Calculations on the reaction Zn(C2H5)2(g) → ZnC2H5* + C2H5* (dissociative adsorption) at the two atoms of one dimer (bare As and bare As) on clean GaAs(001) with the c(4×4)β reconstruction (site: central dimer of a block, cell area: 1.28 nm²) with r2SCAN+rVV10 (remark: other bonds change too; the saddle covers only part of the step) yield a transition-state interatomic distance of the Zn–As bond made in the reaction of 2.44 Å, a transition-state interatomic distance of the C–As bond made in the reaction of 2.36 Å, a d(Zn–C) at the TS (bond cleaved) of 2.26 Å and a minimum possible magnitude of the imaginary frequency at the saddle point of 186 1/cm.